compound	system	theory	remark	result
pristine (0001) facet of Re	ordered monolayer of the amine C6H7N (R-NH2 → RNH2*, R = phenyl), 5.08 molecules per square nanometre, with 2 in the computational cell	r2SCAN+rVV10 on rev-vdW-DF2 geometries	this kind of calculation missed its lab check; such changes were mostly too negative; not every molecule is bonded to the surface	work function difference (coated minus uncoated) -1.98 eV
adsorbate-free rutile-type SnO2(110)	ordered monolayer of the phosphonic acid C7H9O3P (R-PO(OH)2 → RPO3H* + H*, R = benzyl, H* on a surface anion), 3.11 molecules per square nanometre, with 2 in the computational cell	BEEF-vdW on rev-vdW-DF2 geometries	this kind of calculation missed its lab check; sensitive to the slab's thickness; such changes were mostly too negative; a proton has passed between the heads, so the equation gives their average form	change in work function after coating, taken as the vacuum-level step with band bending neglected -1.47 eV
pristine (111) facet of Ir	ordered monolayer of the sulfonic acid C6H6O3S (R-SO3H → RSO3* + ½ H2, R = phenyl), 4.49 molecules per square nanometre, with 2 in the computational cell	rev-vdW-DF2	this kind of calculation missed its lab check; such changes were mostly too negative	work function difference (coated minus uncoated) -3.36 eV
adsorbate-free θ-phase TaN(0001) with Ta as the top layer	ordered monolayer of the phosphonic acid C6H7O3P (R-PO(OH)2 → RPO3H* + ½ H2, R = phenyl), 3.84 molecules per square nanometre, with 2 in the computational cell	r2SCAN+rVV10 on rev-vdW-DF2 geometries	this kind of calculation missed its lab check; such changes were mostly too negative; not every molecule is bonded to the surface; a ring has leant over, and binds through its carbons; a proton has passed between the heads, so the equation gives their average form	work function difference (coated minus uncoated) -0.38 eV